Computed values

low-density amorphous InGaZnO4 (5.24 g/cm³), O atom (bonded to 2 Ga and 1 Zn; 3.65 Å from the defect) at an O vacancy holding two H (charge +2; as one H on metal and a hydroxyl; the missing O was bonded to 2 Ga and 1 Zn; nearest metals Ga at 1.7 Å, Ga at 1.9 Å, In at 4.0 Å, Ga at 4.0 Å and Zn at 4.2 Å) / HSE06 on r²SCAN geometries (remark: such values missed their lab check; a learned potential made the glass; the sign means little, as η is near 1) / C_Q(¹⁷O): -4.50 MHz